Calculated properties

Q: What does transition-state theory on r2SCAN+rVV10 give for diethylzinc adsorbed on a full inhibitor layer of aniline (bound by aniline + OH* → C6H6N* + H2O; 4.2 per nm²) on amorphous HfO2 with 6.7 OH per nm² (1.19 nm² cell) (remark: not checked against measurements; one patch of a glass that a learned potential made; with estimated vibrations)?
A: The Arrhenius E_a for molecular desorption at 250 °C is 0.51 eV, the log10 of the prefactor of molecular desorption in s⁻¹ at 250 °C is 17.0, the log10 of the first-order rate constant for molecular desorption in s⁻¹ at 150 °C is 10.9, the log10 of the first-order rate constant for molecular desorption in s⁻¹ at 250 °C is 12.1 and the log10 of the first-order rate constant for molecular desorption in s⁻¹ at 350 °C is 12.9.